1. Ir(CH3C(O)CC(CH3)O)(CO)2* → Ir(CO)2* + CH3C(O)CC(CH3)O* on Ir(211): rev-vdW-DF2 (remark: this method puts whole depositions too far uphill) reaction energy (each species adsorbed separately) -0.64 eV
2. SiClF(a) → SiCl(a) + F(a) on the (110) face of CsCl-prototype RuSi terminated by both Ru and Si: r2SCAN+rVV10//rev-vdW-DF2 (remark: not checked against measurements) reaction energy (each species adsorbed separately) 0.76 eV
3. MoO(OH)Cl* → Mo(OH)Cl* + O* on the Mo/N-terminated β-Mo2N(001) surface: r2SCAN+rVV10//rev-vdW-DF2 (remark: this method puts whole depositions too far uphill) reaction energy (each species adsorbed separately) 0.81 eV
4. amorphous HfO2 with 6.7 OH per 100 Å² of surface, reaction [C4H4N]* + HfCl4 → Cl* + [C4H4N]HfCl3 at a full inhibitor layer of pyrrole (bound by pyrrole + OH* → C4H4N* + H2O; 3.3 per nm²), 1.19 nm² cell: rev-vdW-DF2//r2SCAN+rVV10 (remark: not checked against measurements; in the adsorbed product the ligand only bridges to the surface; one patch of a glass that a learned potential made; other bonds change too) reaction energy (from the separated reactants to the adsorbed products) -0.76 eV
5. SiBr3I(ads) → SiBr3(ads) + I(ads) on Si-terminated TaSi2(10-12): optB88-vdW//rev-vdW-DF2 (remark: not checked against measurements; the surface itself rearranges) reaction energy (each species adsorbed separately) -1.54 eV
6. monolayer MoS2, with one top S in 16 missing, etch step Br2(g) → Br (held as an anion, near the surface but with no covalent bond to it) + Br (on 3 Mo) (Br2 breaking its Br-Br bond), 1.40 nm² cell: rev-vdW-DF2//r2SCAN+rVV10 (remark: not checked against measurements) reaction energy (from the separated reactants to the product) -2.12 eV
7. reaction TiF4* + SiI3* → TiF3* + SiFI3* on Si-terminated C49-TiSi2(021) (axes a < c < b): rev-vdW-DF2 (remark: this method puts whole depositions too far uphill; the surface itself rearranges; an adsorbate has partly split) reaction energy (each species adsorbed separately) 0.02 eV
8. CH3CHCH(a) → CH3CCH(a) + H(a) on the Co(0001) facet: r2SCAN+rVV10//rev-vdW-DF2 (remark: not checked against measurements) reaction energy (each species adsorbed separately) -0.89 eV
9. adsorbate-free InN(11-20), reaction Mg(C5H5)2(g) → MgC5H5* + C5H5* (dissociative adsorption; MgC5H5 goes to the N atom and C5H5 to the In atom) at two bonded surface atoms (bare In and bare N), 1.40 nm² cell: r2SCAN+rVV10 (remark: not checked against measurements) reaction energy (from the separated reactants to the product, at the best site found) -1.46 eV
10. bare α-Al2O3(0001), etch step *OH + *OH → *O + H2O(g) (H2O forming from OH and a neighbouring OH; once the site has reacted with 2 HCl), 1.37 nm² cell: RPBE//r2SCAN+rVV10 (remark: not checked against measurements; other bonds change too; the initial surface may have a lower form) reaction energy (to the separated products, at the best site found) 1.52 eV
11. (111) surface of germanium with one Cl atop every top-layer Ge atom, etch step (*Ge)2GeCl2 → the surface without it + GeCl2(g) (GeCl2 leaving; once the site has reacted with 1 HCl), 1.25 nm² cell: rev-vdW-DF2//r2SCAN+rVV10 (remark: not checked against measurements; includes the strain of a crowded layer) reaction energy (to the adsorbed products, before desorption) 0.07 eV
12. the reaction Al(CH3)3Cl* → Al(CH3)3* + Cl* on Al-terminated Al3Ti(110): rev-vdW-DF2 (remark: this method puts whole depositions too far uphill) reaction energy (each species adsorbed separately) -0.26 eV